Within spin-polarised G₀W₀@HSE06, O3-potassium chromium disulfide (start: HSE06) is found to have a HSE06+G0W0 offset of the lowest empty d level above the conduction band minimum of 0.00 eV.
elpasolite Cs₂NaLuCl₆ was studied in G0W0 with spin-orbit coupling, where its calculated E_g equals 8.55 eV.
Within r2SCAN meta-GGA, Hf3Nb2Ga3B (P63/mcm) is found to have a magnetic moment per atom of 0.00 μB per atom.
BaCdOS (Cmcm) was studied in HSE06 hybrid DFT, where its calculated minimum direct band gap equals 2.78 eV.
Within DFT (PBE), lithium orthoantimonate (P2/c) is found to have a heat of formation of -1.83 eV per atom.
As measured, BiSBr (SbSI type, Pnma) has a band gap of 1.88 eV. Within DFT (PBE), bismuth sulfide bromide (Pnma) is found to have a calculated E_g of 1.84 eV.
Mn₂V₄O₁₃ (P1̄) was studied in r²SCAN+U, where its mass density equals 3.16 g/cm3.
TlRu₂O₄(AsO₄) (C2) was studied in r2SCAN meta-GGA, where its heat of formation equals -1.08 eV per atom.
Within rev-vdW-DF2, NCl5 (R3m) is found to have a heat of formation of 0.14 eV per atom.
KCuMnSe₂ (I4̄m2) was studied in r2SCAN meta-GGA, where its mass density equals 4.58 g/cm3, its energy above the convex hull of competing phases equals -17 meV/atom and its atomisation energy per atom equals 3.56 eV per atom.
Within r2SCAN meta-GGA, CsCeCuSe₃ (Cmcm) is found to have a heat of formation of -1.51 eV per atom.
NbB₄ (C2/m) was studied in DFT (PBE), where its atomic volume equals 8.3 Å³/atom.
Within r²SCAN+rVV10, GdIrSn (P6̄2m) is found to have a mass density of 12.24 g/cm3, an atomisation energy per atom of 6.01 eV per atom and a density of states at the Fermi energy of 0.54 per eV per atom.
Within HSE06 hybrid DFT, NaBiO₂ (P4₂mc) is found to have a calculated minimum direct band gap of 2.57 eV.
Measurements on UO3(H2O) (β, Pbca) find a density of 5.67 g/cm³. UO₃·H₂O (Cc) (spin-restricted) was studied in r²SCAN+rVV10, where its mass density equals 6.99 g/cm3 and its atomisation energy per atom equals 5.41 eV per atom.
PtIBr (P2₁/c) was studied in HSE06 hybrid DFT, where its calculated E_g equals 2.31 eV.
Within r2SCAN meta-GGA, GdWP (P6̄2m) is found to have a maximum local magnetic moment of 6.97 Bohr magnetons, a spontaneous magnetization of 1.25 T and an abs(P(E_F)) of 63 %.
YbAsO4 (I41/a) was studied in DFT (PBEsol), where its PBEsol band gap excluding f states (at the Hubbard-I valence) equals 3.8 eV.
Sr₂ZnO₂Br₂ (P2₁/m) was studied in HSEsol, where its magnetic moment per atom equals 0.00 μB per atom.
CsCuMnS₂ (I4̄m2) was studied in DFT (PBE), where its mass density equals 4.56 g/cm3, its energy above the convex hull of competing phases equals 12 meV/atom and its atomisation energy per atom equals 3.63 eV per atom.
AlWO₄ (C2/m) was studied in an optimally tuned hybrid (PBE-based), where its tuned short-range exact-exchange mixing parameter equals 25.1 % and its spread of the Wannier function used for tuning equals 4.41 Å².
lithium tetraselenophosphate (I4̄3m) was studied in HSEsol, where its atomic volume equals 20.1 Å³/atom.
Within PBEsol+U+V (U and V by linear response), NiF3 (C2/c) (element: Ni) is found to have a largest atomic magnetic moment from PBEsol+U+V of 1.09 Bohr magnetons.
Within HSE06 hybrid DFT, Rb₂KTlF₆ (Fm3̄m) is found to have a heat of formation of -2.50 eV per atom.
Within r²SCAN+rVV10, ordered CuBr₀.₅Cl₀.₅ (P4̄m2) is found to have a magnetic moment per atom of 0.00 μB per atom.
As measured, CuFeSe2 (eskebornite, Pm-3m) has a density of 5.44 g/cm³ (calculated from X-ray cell). Within DFT (PBE), copper iron selenide (P4̄2m) is found to have a mass density of 5.37 g/cm3, an energy above the convex hull of competing phases of -22 meV/atom and an atomisation energy per atom of 3.71 eV per atom.
Within r2SCAN meta-GGA, La₃Mn₂Fe₃O₁₂ (R3) is found to have a calculated E_g of 1.52 eV.
Within r²SCAN+rVV10, NaLiAg₂Cl₄ (P3m1) is found to have a mass density of 4.01 g/cm3 and an atomisation energy per atom of 3.17 eV per atom.
Within r²SCAN+rVV10, Mg₃MnTe₄ (Pnma) is found to have a heat of formation of -0.88 eV per atom.
Within r2SCAN meta-GGA, Li₃LaP₂ (P3̄m1) is found to have a G of 46.7 GPa and a tensile modulus of 111 GPa.
gallium antimonate (P2₁/c) was studied in HSE06 hybrid DFT, where its calculated E_g equals 3.10 eV.
RbNiIO6 (P312) was studied in DFT (PBE), where its heat of formation equals -0.73 eV per atom.